Simulation summary

Calculations on magnesium on a boron site at a coherent twin boundary (CTB) on (111) in boron monophosphide (BP) (F-43m, No. 216) (rotation-type twin, net charge -1, vs. the equivalent bulk site on whichever side of the polar fault is lower in energy) with PBEsol on rescaled r²SCAN geometries (VASP) (remark: not checked against measurements; uncertain by about 0.005 eV from the potential step across the fault) yield a site energy E$_{site}$ in hexagonal (ABA) stacking at a distance of 1.0 Å from the central plane of the fault in the anion-face direction of -0.086 eV and a segregation energy in a cubic-stacked layer 1.6 Å from the fault centre towards the cation face of -0.193 eV.
Calculations on B1-phase GaN with Lu occupying 50% of cation sites (zero pressure, one Ga$_{24}$Lu$_{24}$N$_{48}$ SQS) with LDA (remark: the same calculation in HSE06 missed its lab check) yield a calculated band gap (counting any defect levels) of 1.17 eV.
Calculations on the gas-phase reaction SiH3(OiPr) → SiH3(OH) + propene with ωB97M(2)//PBE0-D3(BJ) (remark: not checked against measurements) yield a ΔH‡ (298 K), one step of 251.0 kJ mol⁻¹.
Calculations on a Zn atom (neighbours O at 1.97, 2.02 and 2.07 Å; H at 1.61 Å; nearest metal Zn at 2.90 Å; 1.61 Å from the defect) at interstitial H (charge -1; as H on metal; nearest metals Zn at 1.6 Å, Zn at 1.9 Å, In at 2.9 Å, Zn at 3.0 Å and Zn at 3.0 Å) in amorphous indium-zinc oxide (1:3 In:Zn) with LAK ΔSCF on r²SCAN geometries (remark: not checked against measurements; a learned potential made the glass; usually not the lowest form at this charge; without the cell's charged background, about 0.2 eV higher per unit of positive charge) yield a Zn 2p core-level shift (CLS) from the mean Zn binding energy in the pristine film of 0.29 eV.
Calculations on thermally activated atomic layer deposition of CoSi$_{2}$ on the Si termination of CoSi$_{2}$(111) by alternating exposure to Co(N,N,N',N'-tetramethylethylenediamine)Cl$_{2}$ and then SiH$_{3}$CH$_{3}$ (doses: 10 Pa for 2 s then 100 Pa for 10 s, with 5 s purges, tmeda: tetramethylethylenediamine) with a mean-field microkinetic model on optB88-vdW//rev-vdW-DF2 (worse than guessing on published processes) (remark: this model missed its lab check; growth from the precursor alone may be false; the precursor already loosens a ligand as it lands; the model has no sink for the precursor's carbon, so any that stays limits growth; some by-products' volatility is assumed; saturation is unsure, as dense layers rebuild the surface; self-limited growth; the amount may depend on the film's assumed reach) yield a net Co loading per cycle at T = 300 °C of 14 atoms/nm², a net Si loading per cycle at T = 300 °C of 27 atoms/nm², a net Co loading per cycle at T = 400 °C of 20 atoms/nm² and a net Si loading per cycle at T = 400 °C of 41 atoms/nm².
Calculations on the reaction Si-H* + Hf(NMe2)4 → Si-Hf(NMe2)3* + HNMe2 (Hf(NMe2)4 = tetrakis(dimethylamido)hafnium) on Si$_{0.5}$Ge$_{0.5}$(100)-(2×1) slab with one H adsorbed on each atom of the surface dimers (1.22 nm² surface unit cell, gas-phase pressure of 10 Pa) with transition-state theory on ωB97M-V//r²SCAN+rVV10 (remark: r2SCAN+rVV10 missed its lab check on sticking probabilities; a lower path may exist; one random arrangement of the alloy; with estimated vibrations) yield a log₁₀ of the net reaction rate per surface site (s⁻¹) at 150 °C, side reactions ignored of -3.5, a log₁₀ of the net reaction rate per surface site (s⁻¹) at 250 °C, side reactions ignored of -3.3, a log₁₀ of the net reaction rate per surface site (s⁻¹) at 350 °C, side reactions ignored of -3.2 and a log₁₀ of the net reaction rate per surface site (s⁻¹) at 450 °C, side reactions ignored of -3.0.
With B2GP-PLYP-D3(BJ)//ωB97X-D3(BJ), we obtain for the gas-phase dissociative electron attachment e⁻ + RuCpH(CO) → RuCpH⁻ + CO (remark: not checked against measurements; a ground state's spin is unsure; spin-contaminated) a 0 K thermochemical limit for the reaction of 1.85 eV.
With LAK on r²SCAN geometries, we obtain for a Ga atom (bonded to 5 O; 2.14 Å from the defect) at an O vacancy (charge +2; the missing O was bonded to 3 Ga; nearest metals Ga at 1.7 Å, Ga at 2.1 Å, Ga at 2.7 Å, Ga at 2.7 Å and In at 3.3 Å) in InGaZnO$_{4}$ (amorphous, quench rate = 3 K/ps) (remark: such values missed their lab check; a learned potential made the glass; includes a lasting rearrangement of the glass) a NQCC C_Q for Ga-71 of -22.7 MHz.
Calculations on substitutional Os on the Al site (Os$_{\mathrm{Al}}$) in alpha-aluminum(III) oxide (R-3c, No. 167) (μ$_{tot}$(q = -2) = 1 μB, μ$_{tot}$(q = -3) = 0 μB) with r²SCAN (remark: one charge is never the lowest (negative U); one vibration describes it poorly; from an extrapolated curve; such values missed their lab check) yield a dimensionless Huang–Rhys coupling constant S for the defect relaxing in charge state -3 from its charge -2 geometry of 57.
With HSE06, we obtain for substitutional Sr on the Si site (Sr$_{\mathrm{Si}}$) in sinoite (disilicon dinitride oxide) (chemical potentials referenced to the elemental phases) (remark: not checked against measurements) a defect formation energy E^f for a mid-gap Fermi level of 5.18 eV, a stable charge state q at midgap E$_{F}$ of -2 e, a charge-state +2 formation energy (E$_{F}$ at the VB maximum) of 4.91 eV, a charge-state -1 formation energy (E$_{F}$ at the VB maximum) of 8.91 eV and a charge-state -2 formation energy (E$_{F}$ at the VB maximum) of 11.78 eV.
With rev-vdW-DF2, we obtain for CO on N's site in free-standing monolayer h-BN (remark: depends on the cell's size; a lower bound, as the guest's own compounds aren't counted; not checked against measurements) a neutral-defect formation energy (boron-rich, C from graphite, O from gaseous O$_{2}$) of 0.48 eV and a neutral-defect formation energy (nitrogen-rich, C from graphite, O from gaseous O$_{2}$) of 3.03 eV.
Calculations on the reaction [C2H3O2]* + Mo(NtBu)2(NMe2)2 → NMe2* + [C2H3O2]Mo(NtBu)2(NMe2) (Mo(NtBu)2(NMe2)2 = bis(tert-butylimido)bis(dimethylamido)molybdenum) at a full inhibitor layer of acetic acid (bound by AcOH + NH2* → C2H3O2* + NH3; 4.3 per nm²), less one molecule per cell, on amorphous Si$_{3}$N$_{4}$ with 4.3×10¹⁴ cm⁻² NH$_{2}$ and 4.3×10¹⁴ cm⁻² NH (slab cell with a surface area of 1.16 nm²) with optB88-vdW//r²SCAN+rVV10 (remark: not checked against measurements; its edge-sharing tetrahedra may be unusually reactive; one patch of a glass that a learned potential made; the slab has a lower form) yield a ΔE$_{rxn}$ (separated reactants → adsorbed products) of -1.27 eV and an energy of the separated products relative to the separated reactants of -0.31 eV.
With optB88-vdW//PBE0-D3(BJ), we obtain for the gas-phase reaction IrF3 → IrF2 + F (remark: not checked against measurements) an enthalpy of reaction at 298 K of 354.3 kJ mol⁻¹.
Calculations on the product complex (PC) for IrCl(CO)$_{3}$ + CH$_{3}$OH → Ir(CH$_{3}$O)(CO)$_{3}$ + HCl (protolysis, gas phase) (spin singlet) with ωB97X-D3(BJ) yield a hydrogen–chlorine distance for the bond that the reaction forms of 1.75 angstrom and a MBO of the H–Cl bond that forms in the reaction of 0.37.
With PBEsol, we obtain for polar o-ZrO$_{2}$ co-doped on the cation sublattice with Sc (9.38%) and V (9.38%) (zero pressure, one Zr$_{26}$Sc$_{3}$V$_{3}$O$_{64}$ SQS) (remark: not checked against measurements) a Hill-averaged bulk modulus of 165 GPa and a Hill shear modulus, G$_{H}$ of 69 GPa.
With r²SCAN, we obtain for a Ga atom (bonded to 4 O; 3.56 Å from the defect) at interstitial H (charge -1; as H on metal; nearest metals Zn at 1.7 Å, Zn at 1.9 Å, Ga at 2.4 Å, Ga at 3.2 Å and Zn at 3.3 Å) in amorphous gallium-zinc oxide (1:1 Ga:Zn) (remark: such values missed their lab check; a learned potential made the glass; usually not the lowest form at this charge) a NQCC C_Q for Ga-71 of 27.0 MHz and a quadrupolar asymmetry of 0.37.